First-principles data

Q: What does r²SCAN+rVV10 give for O_i[0] in Ti2Pt [#139] (27-site supercell)?
A: The density of states within about 0.4 eV of the Fermi level is 0.643 states/eV per atom.

Task: estimate the DFT-LDA result for NbW3S3Se5 [#156].
Answer: density of states within about 0.4 eV of the Fermi level 0.256 states/eV per atom